Simulation summary

r2SCAN predicts that interstitial Ta diffusion in 4H-SiC [P6_3mc] (path: the lowest for long-range travel within one plane, charge 0) (remark: a rival form or path lies close; the supercell may bias an open shell's anisotropy; not checked against measurements) has a biaxial strain sensitivity of the activation energy for migration, (001) plane, tension positive of -114 meV/%, a (∂E_m/∂ε)_min over orientations, uniaxial stress along [100], tension positive of -78 meV/% and a max. dE_m/dε over orientations (uniaxial stress ∥ [100], tensile ε > 0) of -11 meV/%.